compound & system & method & m_loc (solute) [Bohr magnetons] & defect-induced magnetic moment change ΔM [Bohr magnetons] \\
\hline
ferrite (Fe) & point defect Rh_Fe & PBEsol & 0.7 & 0.0 \\
hcp Co & V_Co-Pt_Co, at the lowest point of the migration energy curve & PBEsol & 0.4 & -2.2 \\